{"compound": "MoIrAl", "system": "(001) film, about 11 Å thick ({10-10} on the underlying hexagonal axes), with Cu for the outermost Al", "method": "r²SCAN", "calculated bandgap [eV]": 0.0}
{"compound": "monoclinic Hf3ZrCl8", "space_group": "#8", "method": "rVV10", "remark": "doubtful", "electron effective mass m* [m_e]": 0.60}